First-principles data

Q: What does WC give for Sr3In4O9 in R3?
A: The calculated bandgap energy is 1.8 eV.

Q: What does HSE06+D3 give for ordered AlSe₀.₅S₀.₅ in #156?
A: The calculated bandgap energy is 2.2 eV.

Q: What does DFT (PBEsol) give for F3 Fr1 Pb1 in #161?
A: The calculated bandgap energy is 3.0 eV.

Q: What does DFT-LDA give for RbAgSeTe2 in C2/c?
A: The calculated bandgap energy is 0.0 eV.